Formula & Symmetry & Theory & Result \\
\hline
cubic Ra$_2$PtAmO$_6$ & Fm-3m, cubic & r²SCAN & magnetic moment at the Am site 4.57 μ_B \\
KCeB12 & Fm-3m & r²SCAN & magnetic moment at the Ce site 0.99 μ_B \\
cubic Fr$_2$YbAgF$_6$ & Fm-3m, cubic & r²SCAN & magnetic moment at the Yb site 0.94 μ_B \\
triclinic TlTi$_2$Cl$_8$ & P-1, triclinic & r2SCAN+U+rVV10 & magnetic moment at the Ti site 0.43 μ_B \\
rhombohedral Ba$_7$LaRh$_3$ & R3m, rhombohedral & r2SCAN+rVV10 & magnetic moment at the La site 0.01 μ_B; magnetic moment at the Rh site -0.01 μ_B \\
monoclinic LaCu$_2$F$_8$ & C2, monoclinic & r²SCAN & magnetic moment at the Cu site 1.02 μ_B \\
Rb4PuO5 & I4/m & r²SCAN & magnetic moment at the Pu site 2.02 μ_B \\
tetragonal PuNF & P4/nmm, tetragonal & r²SCAN & magnetic moment at the Pu site 3.69 μ_B \\